{"formula": "a-Ga-Zn-O (cation ratio Ga:Zn = 1:1)", "case": "O atom (bonded to 2 Ga and 1 Zn; 2.80 Å from the defect) at an O vacancy (charge +2; the missing O was bonded to 3 Ga; nearest metals Ga at 1.8 Å, Ga at 2.2 Å, Ga at 2.5 Å, Zn at 2.9 Å and Zn at 3.8 Å)", "xc": "r2SCAN meta-GGA", "remark": "such values missed their lab check; a learned potential made the glass; includes a lasting rearrangement of the glass", "quadrupole coupling C_Q of ¹⁷O [MHz]": 4.27, "field-gradient asymmetry η": 0.84}
{"formula": "aqueous equilibrium [Ce(H2O)8]³⁺ + C2F3O2⁻ ⇌ [Ce(C2F3O2)(H2O)8]²⁺", "case": "ligand, in any protonation state: trifluoroacetate", "xc": "PBE0-D3(BJ)/SMD//B3LYP-D4 with 12 explicit outer waters", "remark": "the same calculation in ωB97M-V/SMD missed its lab check; the method's mean absolute error on like measurements is 3.3 log units", "log10 of the binding constant at 25 °C": 2.8}